DFT results

| Compound | Space group | Theory | Heat of formation [eV atom⁻¹] |
|---|---|---|---|
| GaPd5Se | P4/mmm | r²SCAN | -0.39 |
| VZnAgO4 | I-4 | PBEsol | -1.63 |